Within RPBE, a single Si self-diffusion hop by the vacancy mechanism in cubic cobalt disilicide (CoSi2) (Fm-3m, #225) (jump distance 2.66 Å, fractional displacement (0, 0, 0.5)) (remark: not checked against measurements; may depend on the cell's size) is found to have an energy barrier Eb of 1.60 eV.
the CHNH* fragmentation step giving CH* + NH* on an Ru(0001) slab was studied in optB88-vdW//rev-vdW-DF2 (remark: not checked against measurements), where its energy of reaction with all species adsorbed separately equals -0.96 eV.
the gas-phase reaction Hf(OMe)3(OiPr) → HfH(OMe)3 + Me2CO was studied in ωB97M(2)//PBE0-D3(BJ) (remark: not checked against measurements; the saddle lies below the separated products), where its Δ‡H at 298 K (one step) equals 181.7 kJ/mol.
Within scalar-relativistic r2SCAN, a free pair of neutral carbon and manganese atoms (lowest electronic state identified) is found to have a HOMO level at 0.35 Å separation of -2.89 eV, a HOMO level at 0.4 Å separation of -2.88 eV, a HOMO level at 0.45 Å separation of -2.88 eV, a HOMO level at 0.5 Å separation of -2.91 eV, a HOMO level at 0.6 Å separation of -3.02 eV and a HOMO level at 0.7 Å separation of -3.28 eV.
a Si dangling bond back-bonded to three Si atoms near the HfO2/Si(001) interface (0.7 Å into the Si from interface 2, the lower (001) face of Si against HfO2, total charge 0, reaction: Si• + H2 → Si-H + H) was studied in HISS (remark: one path at one site in one model; the bonds that change differ from those named; the released atom ends up bonded, not free; the same calculation in HSE06 missed its lab check), where its initial-state energy relative to the isolated neutral dangling bond and gas-phase H2 equals 0.03 eV, its ΔETS vs. DB⁰ + H2(g) equals 0.89 eV, its relative energy of the final state (zero: separated neutral dangling bond and H2 gas molecule) equals 0.00 eV and its reaction energy from isolated reactants to isolated products equals 1.02 eV.
Al0.67Sc0.33N, layered hexagonal, buckling suppressed by constraint, Y dopant on 8.33% of cation sites (Al28Sc16Y4N48 SQS supercell, one configuration, coherent with wurtzite (0001) at +2% biaxial strain) was studied in r2SCAN+rVV10, where its effective coordination number of aluminum equals 3.9, its average bond length of Al equals 1.926 Å, its effective coordination number of scandium equals 4.5, its average bond length of Sc equals 2.088 Å, its effective coordination number of yttrium equals 4.7 and its average bond length of Y equals 2.202 Å.
The reaction C3H9OSi* + H* → C3H10OSi at a full inhibitor layer of (dimethylamino)trimethylsilane (bound by SiMe3(NMe2) + H* → SiC3H9* + C2H7N; 2.7 per nm²) on amorphous Al2O3 with 7.2 OH per nm² (1.11 nm² cell) was studied in transition-state theory on rev-vdW-DF2//r2SCAN+rVV10 (remark: r2SCAN+rVV10 missed its lab check on layers' densities and losses; one patch of a glass that a learned potential made; the slab has a lower form), where its Arrhenius Ea,fwd at 250 °C equals 0.41 eV, its log10 of the forward rate constant in s⁻¹ at 250 °C equals 8.9, its Arrhenius activation energy for desorption of the gaseous product at 250 °C equals 1.06 eV and its log10 k in s⁻¹ for the product desorption step at 250 °C equals 8.9.
the bimolecular surface reaction of IrCl(CO)3 and BH2 adsorbates to Ir(CO)3 and BH2Cl adsorbates on the (111) face of iridium was studied in harmonic transition-state theory on RPBE//rev-vdW-DF2 (remark: only an estimate, as no saddle converged; further bonds break past the saddle), where its log₁₀(k1/s⁻¹), forward step, per site with θ = 1 for each adsorbed reactant, T = 200 °C equals 7.0, its log₁₀(k1/s⁻¹), forward step, per site with θ = 1 for each adsorbed reactant, T = 300 °C equals 7.9, its log₁₀(k1/s⁻¹), forward step, per site with θ = 1 for each adsorbed reactant, T = 400 °C equals 8.6 and its common logarithm of the rate constant of the back reaction in s⁻¹ per site, at 300 °C and unit coverages equals 4.6.